Computed values

According to the study of doping limits (r²SCAN, against HSE06's band edges), tetragonal Zn2TiO4 (zinc orthotitanate) (space group I-42d, No. 122) has an E_CBM − E_pin for n-type doping of 0.22 eV and a VBM-referenced Fermi energy at the hole-doping limit of 1.57 eV.

At the the study of doping limits (r²SCAN+rVV10, against HSE06's band edges) level, zinc-blende AlAs (space group F-43m) shows an E_CBM − E_pin for n-type doping of -0.56 eV, a VBM-referenced Fermi energy at the hole-doping limit of -0.34 eV and a min(n-type doping limit below CBM, p-type doping limit above VBM) of -0.56 eV.

At the the study of doping limits (r²SCAN, against HSE06's band edges) level, Bi2Si3O9 (space group P63/m) shows an E_CBM − E_pin for n-type doping of 0.99 eV and a VBM-referenced Fermi energy at the hole-doping limit of 0.77 eV.

At the the study of doping limits (r²SCAN, against HSE06's band edges) level, rhombohedral Hf7Ca2O16 (space group R-3, No. 148) shows an E_CBM − E_pin for n-type doping of 0.97 eV and a VBM-referenced Fermi energy at the hole-doping limit of 1.54 eV.